| Compound | Space group | System | Theory | Result |
|---|---|---|---|---|
| Mn₃Rb₂Se₄ | Ibam, No. 72 | - | r2SCAN+rVV10 | me* 4.20 m₀ |
| NaSiON | Pca2₁, No. 29 | - | r2SCAN meta-GGA | me* along b 0.42 m₀; electron effective mass me* along the a direction 0.48 m₀; me* along c 0.51 m₀ |
| Bi₂In₁₅Ba₂ | R-3m, No. 166 | - | r2SCAN meta-GGA | Ba 5d PDOS at EF (states/eV/Ba atom) 0.34; In 5s PDOS at EF (states/eV/In atom) 0.11; In 5p PDOS at EF (states/eV/In atom) 0.31; Bi 6s PDOS at EF (states/eV/Bi atom) 0.041; Bi 6p PDOS at EF (states/eV/Bi atom) 0.50 |
| Ca3Pd2Al9 | Immm | - | r2SCAN meta-GGA | volume per atom 19.3 Å³ per atom |
| Sn₄CuTi | P4/mcc, No. 124 | Mössbauer signal from 119Sn nuclei | r2SCAN meta-GGA | Sn Mössbauer shift δ (w.r.t. CaSnO₃ or SnO₂) 2.36 mm/s; quadrupole splitting ΔEQ of Sn 1.49 mm/s; EFG Vzz (Sn) -17.7 ×10²¹ V/m²; EFG asymmetry (Sn) 0.28 |
| SnPd₂LaSb | P4/nmm, No. 129 | - | HSE06 hybrid DFT | theoretical electronic band gap 0.00 eV |
| Zn₅Zr₆Mg | Immm, No. 71 | - | r2SCAN meta-GGA | ⟨ε2^inter⟩ (800–2500 nm) 32 |
| RhCaGe | P4/nmm, No. 129 | - | r2SCAN meta-GGA | imaginary part of the dielectric constant due to interband transitions at 0.5 eV 15; imaginary part of the dielectric constant due to interband transitions at 0.75 eV 17; imaginary part of the dielectric constant due to interband transitions at 1 eV 23; imaginary part of the dielectric constant due to interband transitions at 1.25 eV 20; imaginary part of the dielectric constant due to interband transitions at 1.5 eV 16; imaginary part of the dielectric constant due to interband transitions at 2 eV 17 |
| CuS₂ | C2/m, No. 12 | - | r2SCAN meta-GGA | enthalpy of formation -0.17 eV per atom |
| Sn₂RuHf₆ | P-62m, No. 189 | Mössbauer signal from 119Sn nuclei | r2SCAN meta-GGA | Sn Mössbauer shift δ (w.r.t. CaSnO₃ or SnO₂) 1.66 mm/s; quadrupole splitting ΔEQ of Sn -1.36 mm/s; EFG Vzz (Sn) 16.4 ×10²¹ V/m²; EFG asymmetry (Sn) 0.00 |
| Tl₃CO₃F | P6₃/m, No. 176 | - | r2SCAN meta-GGA | hole eff. mass (ab plane) 3.9 m₀; hole effective mass along c 4.7 m₀ |
| ULa₂K₂Se₆ | C2/m, No. 12 | - | r2SCAN+rVV10 | U 5f PDOS per atom integrated over occupied states 2.9; U 5f-band center vs. VBM (occupied states) -0.58 eV; Se 4p PDOS per atom integrated over occupied states 4.7; Se 4p-band center vs. VBM (occupied states) -2.06 eV |
| ZrSc₃P₃ | P2₁3, No. 198 | - | r2SCAN meta-GGA | imaginary part of the dielectric constant due to interband transitions at 3 eV 10; imaginary part of the dielectric constant due to interband transitions at 5 eV 9.8 |
| CsNaTcI6 | P312 | - | r2SCAN+rVV10 | theoretical electronic band gap 1.47 eV |
| Ba3SeF3 | R-3 | - | r2SCAN+rVV10 | electron eff. mass (ab plane) 1.4 m₀; me* along c 0.92 m₀ |
| GaAg₂Ca | R-3m, No. 166 | - | r2SCAN meta-GGA | Ca 3d PDOS at EF (states/eV/Ca atom) 0.32; Ag 4d PDOS at EF (states/eV/Ag atom) 0.057; Ga 4s PDOS at EF (states/eV/Ga atom) 0.047; Ga 4p PDOS at EF (states/eV/Ga atom) 0.70 |
| RbZnH₂Se₂O₆Cl | P2/c, No. 13 | - | r2SCAN meta-GGA | hole effective mass at 6° from the a axis 3.1 m₀; b-axis hole effective mass 11 m₀; hole effective mass at 6° from the c* axis 15 m₀ |
| NbNi3Ga2 | P4/mmm | - | r2SCAN meta-GGA | ρλ product along the least favorable axis 11.3 ×10⁻¹⁶ Ω m² |
| MgCuRbCl₆ | C2, No. 5 | - | r2SCAN+rVV10 | hole effective mass at 6° from the a axis 5.4 m₀; b-axis hole effective mass 6.1 m₀ |
| Ru₅Nb₂HfB₂ | Cmmm, No. 65 | - | r2SCAN meta-GGA | plasma frequency 2.42 eV; r.m.s. Fermi speed 3.57 ×10⁵ m/s; ρ0λ product 32.8 ×10⁻¹⁶ Ω m²; minimum plasma frequency 1.68 eV; ωp,max 3.34 eV; resistivity × MFP along the best axis 19.1 ×10⁻¹⁶ Ω m² |
| CsZnUS3 | Cmcm | - | r2SCAN+rVV10 | U atomic magnetic moment μ(U) 2.62 Bohr magnetons |
| Bi₃CuTi₅ | P6₃/mcm, No. 193 | - | r2SCAN meta-GGA | ε′(633 nm) 2.8; ε2 at 633 nm 18 |
| AgY₅S₈ | I-4, No. 82 | - | r2SCAN meta-GGA | C16 -14.9 GPa |
| C₁₆H₁₈O₆ | P-1, No. 2 | - | r2SCAN+rVV10 | me* (13° from [100]) 2.5 m₀; me* at 15° from b 4.2 m₀ |